1. low-density amorphous structure of InGaZnO4 at 5.53 grams per cubic centimetre, O atom (bonded to 3 In and 1 Zn; 3.61 Å from the defect) at interstitial H (charge -1; as a hydroxyl; nearest metals Zn at 2.4 Å, Ga at 2.5 Å, In at 2.5 Å, In at 2.8 Å and Ga at 3.2 Å): HSE06 on r2SCAN geometries (remark: such values missed their lab check; a learned potential made the glass; metals trap two of the electrons, and in HSE06 such forms are almost never as stable as charge +1; includes a lasting rearrangement of the glass) C_Q(¹⁷O) 2.30 MHz